First-principles data

crystal; system; theory; a [angstrom]; unit-cell parameter c [angstrom]; average bond length at the dopant site (4 nearest neighbors) [angstrom]; change in cell volume per atom [%]
chalcopyrite zinc germanium diphosphide; Ti incorporated on the Ge sublattice, 1 in every 8 substituted; DFT (r2SCAN); 5.455; 10.78; 2.382; 0.718